First-principles data

rev-vdW-DF2 gives the band of the antisymmetric C-H stretch of CH3 bonded to N (the higher in wavenumber of 2 such; 4 modes per cell) at the reacting site before the step O-H* + O-Hf(C5H5)(NMe2)2* → (O)2Hf(C5H5)(NMe2)* + HNMe2 (earlier: HfCp(NMe2)3 binds at O-H and loses NMe2 as HNMe2) on a-SiO2 (4.1 OH/nm²) (supercell cross-section 1.5 nm²) (remark: one small patch, and a learned potential made the glass) a mean bond distance of the stretching bonds of 1.103 angstrom.

r2SCAN+rVV10 gives the band of the symmetric C-H stretch of CH3 bonded to Si (2 modes per cell) at the reacting site after the step N-H* + SiMe3Cl → N-SiMe2Cl* + CH4 on β-Si3N4(0001) with 6.0 NH2 and 6.0 NH per nm² (1.5 nm² cell) (remark: the product may have lower forms) a mean bond distance of the stretching bonds of 1.094 angstrom and a longitudinal Cartesian force constant between the bonded atoms of 30.1 eV/Å².

rev-vdW-DF2 predicts that the band of the Si-H stretch of SiH bonded to three Si (mixed with the Ge-H stretch of GeH3 bonded to Si; 2 modes per cell) at the reacting site before the step GeH3* → GeH* + H2(g) (at two bonded surface atoms (Si-GeH3 and Si-H)) on otherwise hydrogen-terminated Si(110) surface (supercell cross-section 1.3 nm²) has a mean bond distance of the stretching bonds of 1.505 angstrom.

rev-vdW-DF2 gives the band of the antisymmetric N-C stretch of CH3 bonded to N (mixed with the skeletal bend at Ge bonded to three Ge and N; rock of CH3 bonded to N; one mode per cell) at the reacting site after the step Ge-H* + SiMe3(NMe2) → Ge-NMe2* + SiHMe3 on Ge(100)-(2×1), with one H on each dimer atom (1.3 nm² cell) (remark: the product may have lower forms) a mean bond distance of the stretching bonds of 1.457 angstrom.

HSE06-D3(BJ) predicts that the band of the N-H stretch of hydrogen-bonded NH bonded to three Al (one mode per cell) at the reacting site after the step N-H* + HfCl4 → N-HfCl3* + HCl on AlN(10-10), with one NH2 on each top Al and one H on each top N (0.9 nm² cell) (remark: the product may have lower forms) has a mean bond distance of the stretching bonds of 1.035 angstrom.